formula & space group & system & functional & calculated direct band gap [eV] & lab value \\
\hline
Rb2SnO2 & P212121 & - & PBE0@PBE & 3.780 & - \\
AlInN$_{2}$ & P3m1 & - & GW (G0W0@PBEsol) & 1.780 & Al0.5In0.5N (alloy, wurtzite, P63mc): optical gap = 2.56 eV (film, sputtered on sapphire, degenerate n-type 10^20-10^21 cm-3, Burstein-Moss shifted) \\
rock-salt TlCl & Fm-3m & on the lattice of KCl & HSEsol & 2.620 & unstrained TlCl (Pm-3m): smallest direct gap = 3.42 eV \\
10H-ZnS & P6$_{3}$mc & - & GGA-PBE & 2.030 & ZnS (sphalerite, F-43m): band gap = 3.6 eV \\
PbCdS$_{2}$ & P3m1 & at 4 GPa & GGA-PBEsol & 1.609 & - \\
Na2PtH6 & Fm-3m & +3% biaxial strain in the (001) plane & HSE06@PBE & 5.231 & - \\
SrTiO$_{3}$ & P4mm & at 10 GPa & LAK & 2.898 & SrTiO3 (Pm-3m) at ambient pressure: smallest direct gap = 3.74 eV (photoelectrolysis quantum efficiency) \\
NaPF4 & Cmcm & - & HSE06@PBE & 5.221 & - \\